Calculated properties

Crystal & Space group & System & Method & Remark & Static dielectric constant ε$_{0}$ & lab value \\
\hline
Ca6SeSTe4 & C2/m & on the lattice of Sr6SeSTe4 & GGA-PBEsol & - & 20.8 & - \\
wurtzite MgSe & P6$_{3}$mc, hexagonal & +1% biaxial strain in the (0001) plane & PBEsol+D3(BJ) & - & 7.2 & - \\
BiFrCl$_{6}$ & R$\bar{3}$, rhombohedral & - & r²SCAN & - & 6.1 & - \\
AuKI$_{2}$ & C2/m, monoclinic & - & r²SCAN & - & 5.2 & - \\
CsH$_{2}$N & P1, triclinic & - & GGA-PBEsol & - & 8.4 & - \\
PdCs$_{2}$Br$_{4}$ & I4/mmm, tetragonal & - & GGA-PBEsol & - & 5.1 & - \\
MgCsRbCl$_{4}$ & I4mm, tetragonal & - & GGA-PBEsol & - & 7.6 & - \\
PbCaBa$_{2}$S$_{4}$ & P2/m, monoclinic & - & r²SCAN & - & 20.5 & - \\
Sn$_{2}$InLiO$_{6}$ & R3, rhombohedral & - & GGA-PBEsol & - & 13.6 & - \\
AlZn$_{2}$NaSe$_{3}$S & Cm, monoclinic & - & GGA-PBEsol & - & 8.9 & - \\
AlAuTi & F$\bar{4}$3m, cubic & - & GGA-PBEsol & doubtful & 29.3 & - \\
ordered CsK$_{0.5}$Na$_{1.5}$H$_{2}$F & C2, monoclinic & - & r²SCAN & - & 9.9 & - \\
CdCN2 & R-3m & - & r2SCAN+D3(BJ)-ATM & - & 10.8 & - \\
SrSb$_{2}$SnO$_{6}$ & R3, rhombohedral & +1.5% uniaxial strain along [0001] & GGA-PBEsol & - & 9.1 & - \\
RhAgCdH$_{6}$ & F$\bar{4}$3m, cubic & - & GGA-PBEsol & - & 30.4 & - \\
hexagonal InYO$_{3}$ & P6$_{3}$cm, hexagonal & - & GGA-PBEsol & - & 13.3 & static permittivity 10 (hexagonal, 298 K, impedance analysis) \\